Simulation summary

La3ScO6 in R3, +1.6% biaxial strain in the (0001) plane
functional: PBEsol
strain energy Es: 6.099 meV atom⁻¹
mean in-plane stress σ∥ (positive = tensile): 3.752 GPa

Mg2SnSiN4 in I-4, -0.75% biaxial strain in the (100) plane
functional: PBE
strain energy Es: 1.006 meV atom⁻¹
mean in-plane stress σ∥ (positive = tensile): -1.649 GPa